r2SCAN+rVV10 gives the iron aluminum germanide Fe6AlGe (P-6m2) a mean density of states in a window of roughly ±0.4 eV centred on EF of 0.572 states/eV per atom, a degree of spin polarisation around EF of -36.02 % and a maximum site-projected spin moment of 2.643 μ_B.
BEEF-vdW gives neutral Fe_Co (site 3 of 3) in Fe-Co compound Fe13Co3 (P4/mmm) (calculated in a cell of 32 atoms) a mean density of states in a window of roughly ±0.4 eV centred on EF of 0.744 states/eV per atom, a degree of spin polarisation around EF of -2.95 %, a total magnetic moment per cell of 75.62 μ_B and a maximum site-projected spin moment of 2.573 μ_B.
HSE06 gives the (001) surface of TaVSi (Pnma) (11.8 Å film) a mean density of states in a window of roughly ±0.2 eV centred on EF of 0.439 states/eV per atom.
r²SCAN gives the (110) surface of VRhSb (F-43m) (8.5 Å film) a WF of 4.61 eV.
r²SCAN gives the (10-10) face of La-Zn-Bi compound La6ZnBi2 (P-62m) (7.5 Å thick layer) a specific surface energy of 0.81 J/m2.
HSE06 gives a sheet of AgBSe2 a computed largest eigenvalue gap in the neighborhood of the Fermi level of 2.188 eV and a computed E_LUMO − E_HOMO of 2.188 eV.
PBEsol predicts that the (001) face of hafnium titanium nitride Hf2TiN2 (C2/m) (5.6 Å thick layer) has a specific surface energy of 2.50 J/m2.
PBEsol gives Na_Sn in α-Sn (1/32 substitution) a mean density of states in a window of roughly ±0.4 eV centred on EF of 0.303 states/eV per atom.
PBEsol predicts that the (100) face of Zr-Mn-Pt compound ZrMnPt2 (I-4m2) (7.8 Å thick layer) has a specific surface energy of 2.42 J/m2.
HSE06 gives the (110) surface of Sr3CaS4 (P4/mmm) (14.7 Å film) a specific surface energy of 0.40 J/m2.
LDA gives neutral H_i in tungsten molybdenum vanadium selenide WMo2VSe8 (Pmm2) (calculated in a cell of 24 atoms) a mean density of states in a window of roughly ±0.4 eV centred on EF of 0.262 states/eV per atom.
SCAN+rVV10 predicts that Br_S in O1 S1 U1 (P4/nmm) (1/8 substitution) (remark: doubtful: it includes the strain energy of another functional's geometry) has an energy of substitution of 0.76 eV.
MS-PBEl gives Pt_Pd (4-fold site) in barium yttrium palladium antimonide Ba2YPd3Sb4 (C222) (1/9 substitution) a mean density of states in a window of roughly ±0.4 eV centred on EF of 0.366 states/eV per atom.
LDA predicts that the scandium gallium oxide Sc9Ga3O2 (P-3m1) has a mean density of states in a window of roughly ±0.4 eV centred on EF of 0.849 states/eV per atom.
HSE06 gives a sheet of RuTlOCl4 (C2/m) (1 layer) a WF of 7.03 eV.
BLYP gives the (110) face of magnesium rhodium germanide Mg4Rh5Ge (P4/mmm) (6.5 Å thick layer) a mean density of states in a window of roughly ±0.2 eV centred on EF of 0.814 states/eV per atom.
r²SCAN gives the (001) face of yttrium aluminum silicide Y2Al3Si2 (C2/m) (19.3 Å thick layer) an average nearest-neighbor distance of 2.662 angstrom, a film thickness measured between the outermost atomic centers of 17.78 angstrom and a minimum distance between any two atoms of 2.371 angstrom.
PET-OMat-S (machine-learned potential) predicts that the Ni-In-Au-Ag compound Ni2In5Au3Ag2 (Imm2) has a ΔHf of -0.06 eV atom⁻¹.
SevenNet-l3i5 (machine-learned potential) predicts that Pt4Se3S (Pm-3m) has a ΔHf of 0.06 eV atom⁻¹.
rVV10 gives Zr_Pt in 1T-PtSe2 (P-3m1) (1/9 substitution) a length of lattice vector a of 3.787 angstrom, a c of 5.515 angstrom, an average bond length at the dopant site (6 nearest neighbors) of 2.714 angstrom and a volume change per atom of 4.688 %.
HSE06 gives UV2O6 (P-31m) (remark: doubtful) a mean density of states in a window of roughly ±0.4 eV centred on EF of 0.277 states/eV per atom and a degree of spin polarisation around EF of 100 %.
LAK predicts that TiCu2Ag2Al (Amm2) (remark: doubtful: it includes the strain energy of another functional's geometry) has a ΔH_mix relative to TiCu4Al (Cmmm) and TiAg4Al (Cmmm) of 44.19 meV per atom.
SevenNet-l3i5 (machine-learned potential) predicts that the (001) face of niobium nickel boride NbNiB2 (Pnma) (4.1 Å thick layer) has a specific surface energy of 2.49 J/m2.
r²SCAN predicts that Zn substituting for Ni (5-fold site) in TiNi2Si3 (I4/mmm) (1 in 16) has a mean density of states in a window of roughly ±0.4 eV centred on EF of 0.430 states/eV per atom.